DFT results

| Crystal | Symmetry | System | Theory | m*_cond (n-type, n = 10²¹ cm⁻³, T = 600 K) [m_e] | n-type Fermi surface complexity factor Nv*K* (10²¹ cm⁻³, 600 K) | n-type PF_max (best axis, 600 K, τ = 10 fs) [μW/(cm K²)] | Hole transport effective mass at 600 K and a carrier density of 10²¹ cm⁻³ [m_e] | Nv*K* at 600 K for a hole density of 10²¹ cm⁻³ | Maximum p-type power factor along the best axis at 600 K (τ = 10 fs) [μW/(cm K²)] |
|---|---|---|---|---|---|---|---|---|---|
| NaCu3TiSe4 | P-43m, no. 215 | temperature: 600, doping: 21 | r2SCAN meta-GGA | 2.30 | 1.4 | 27.0 | 1.21 | 2.6 | 35.7 |